{"formula": "Dy1 Ge2 Pt2", "sg": "I4/mmm", "xc": "DFT-r2SCAN", "states at the Fermi level per eV per atom of its element (Dy 5d)": 0.62, "states at the Fermi level per eV per atom of its element (Pt 5d)": 0.42, "states at the Fermi level per eV per atom of its element (Ge 4s)": 0.053, "states at the Fermi level per eV per atom of its element (Ge 4p)": 0.30}
{"formula": "AgInBi", "sg": "F-43m", "xc": "r2SCAN+rVV10", "absorption of a small sphere in water (400 to 700 nm) [μm²/μm³]": 17, "absorption of a small sphere in water (700 to 1350 nm) [μm²/μm³]": 2.7}
{"formula": "Cs2 O5 Os1", "sg": "Fmm2", "xc": "DFT-HSE06", "calculated least direct gap [eV]": 3.25, "calculated band gap with spin-orbit coupling [eV]": 3.01, "calculated least direct gap with spin-orbit coupling [eV]": 3.18}
{"formula": "Mo2S3", "sg": "P21/m", "xc": "DFT-r2SCAN", "permittivity at 633 nm (ε1)": 13, "permittivity at 633 nm (ε2)": 11}
{"formula": "Al1 Ga4 Mg1", "sg": "P6/mmm", "xc": "DFT-r2SCAN", "states at the Fermi level [per eV per atom]": 0.33}
{"formula": "Ge1 Pu1 S3 Tl1", "sg": "P21/m", "xc": "r2SCAN+rVV10", "formation energy [eV/atom]": -1.06}
{"formula": "Ir2 La3 Rh1 Sn3", "sg": "P-62m", "xc": "DFT-r2SCAN", "reflectance (450 nm) [%]": 49, "reflectance (550 nm) [%]": 49, "reflectance (633 nm) [%]": 51, "reflectance (650 nm) [%]": 52}
{"formula": "Hf1 In1 Pd1 Zn1", "sg": "F-43m", "xc": "DFT-r2SCAN", "interband ε2 (0.5 eV)": 0.06, "interband ε2 (0.75 eV)": 3.8, "interband ε2 (1 eV)": 18, "interband ε2 (1.25 eV)": 21, "interband ε2 (1.5 eV)": 37, "interband ε2 (2 eV)": 15}
{"formula": "Mo2O4(P2O7)", "sg": "Pnma", "xc": "r2SCAN+SOC", "valence spin splitting [meV]": 0.00, "valence spin splitting coefficient α [eV Å]": 0.00, "conduction spin splitting [meV]": 0.00, "conduction spin splitting coefficient α [eV Å]": 0.00}
{"formula": "Co2 Si4 Zr3", "sg": "C2/m", "xc": "DFT-r2SCAN", "log moment slope with log volume": 1.95, "hydrostatic bulk modulus [GPa]": 163}
{"formula": "Cr1 Fe5 O24 P6", "sg": "R3", "xc": "r2SCAN+U", "gap slope with pressure [meV/GPa]": 14.6, "calculated gap slope with log volume [eV]": -2.28, "calculated least direct gap slope with log volume [eV]": -2.27, "log moment slope with log volume": 0.05, "hydrostatic bulk modulus [GPa]": 156}
{"formula": "Cr2FeIr", "sg": "Immm", "xc": "DFT-r2SCAN", "formation energy [eV/atom]": -0.04}